## ScV2B6 (space group P6/mmm), neutral native B interstitial, periodic cell with 27 atoms
r2SCAN meta-GGA results
largest shift of a host atom: 0.349 Å

## Y2PdGe2 (space group P4/mbm), (100) facet, d_slab = 13.5 Å
DFT (PBEsol) results
density of states within about 0.2 eV of the Fermi level: 0.554 states/eV per atom

## Ag2MnGeS4 (space group I-4), P atom occupying a S lattice site, 1 out of 16
DFT-LDA results
net spin moment of the cell: 1 μB
largest spin moment on one atom: 4.521 μB

## Nb5W4Al (space group P4/mmm)
r2SCAN meta-GGA results
lattice constant a: 3.272 Å
lattice constant c: 15.72 Å
density: 12.11 g/cm³
mean distance to the nearest neighbour: 2.780 Å
shortest distance between two atoms: 2.748 Å

## HfSn2SiO8 (space group Immm), (001) facet, d_slab = 10.0 Å
rMS-RPBEl results
ionization energy: 6.65 eV

## BaAu3Ga2 (space group P6/mmm), Hg atom occupying an Au lattice site, 1 out of 18
TM results
remark: doubtful: it includes the strain energy of another functional's geometry
substitution energy: 0.40 eV

## ZrMoSi4C6 (space group Pmm2)
TASK results
density of states within about 0.4 eV of the Fermi level: 0.166 states/eV per atom

## AlGa3S4I4 (space group Cm)
DFT-LDA results
remark: doubtful: it includes the strain energy of another functional's geometry
energy of mixing from GaSI and AlSI in the Pmn21 structure: 1.223 meV/atom

## A-type diplutonium trioxide
LDA+U results
remark: doubtful
density of states within about 0.2 eV of the Fermi level: 0.850 states/eV per atom
spin polarisation near the Fermi level: 100 %

## Ca3Nb3Ir6AlZn2 (space group F222)
DFT-LDA results
remark: doubtful: it includes the strain energy of another functional's geometry
energy of mixing from CaNbIr2Al and CaNbIr2Zn in the I-4m2 structure: -4.967 meV/atom

## KF (space group P63/mmc)
HSE06 hybrid DFT results
calculated band gap: 7.68 eV
measured: KF (rock-salt, Fm-3m): band gap 11.0 eV (approximate)

## CdZnS2 (space group Cm)
DFT (PBEsol) results
hole mass (harmonic mean over directions): 0.417 m_e

## In3Se (space group R-3m), (10-10) facet, d_slab = 5.7 Å
HISS results
density of states within about 0.2 eV of the Fermi level: 0.261 states/eV per atom

## TaNb4Cu4Si4 (space group I4/m), neutral Si vacancy, 26-atom host supercell, chemical potentials taken from the elemental phases
r2SCAN+D3(BJ)-ATM results
formation energy: 3.82 eV

## CaZnGa3, thin (100)-oriented layer, around 8 Å in thickness
r2SCAN meta-GGA results
calculated band gap: 0.00 eV

## Ca5Mg (space group P-6m2)
r2SCAN meta-GGA results
density of states within about 0.2 eV of the Fermi level: 1.131 states/eV per atom

## inverse perovskite Sr3GeO (space group Pnma), (100) facet, d_slab = 14.2 Å
HSE06 hybrid DFT results
calculated band gap: 0.32 eV

## hexagonal yttrium indate (space group P63cm), W atom occupying an In lattice site, 1 out of 6
SCAN0 results
calculated gap between filled and empty levels: 1.876 eV
net spin moment of the cell: 1 μB
largest spin moment on one atom: 0.741 μB

## Cu2GeS3 (copper germanium sulphide) (space group Imm2), Be atom occupying a Ge lattice site, 1 out of 5
SG4 results
density of states within about 0.4 eV of the Fermi level: 0.309 states/eV per atom

## tetrataenite (FeNi), (110) facet, d_slab = 5.2 Å
PBEsol+SOC results
density of states within about 0.2 eV of the Fermi level: 1.066 states/eV per atom
largest spin moment on one atom: 2.921 μB
largest orbital moment on one atom, in size: 0.069 μB

## Mo3GeSi5 (space group Imm2), (010) surface, 9.6 Å film
WC results
work function: 4.90 eV

## Zr2TaC2N (space group P3m1), (11-20) facet, d_slab = 4.8 Å
r2SCAN meta-GGA results
surface energy: 3.28 J/m2

## InGaAsSb (space group Cm), (010) surface, 6.5 Å film
HSE06 hybrid DFT results
calculated band gap: 0.74 eV

## Ta2TiSi3C6 (space group P3m1), N substituting for C (site 5 of 6), 1 in 18
HSE06 hybrid DFT results
density of states within about 0.4 eV of the Fermi level: 0.229 states/eV per atom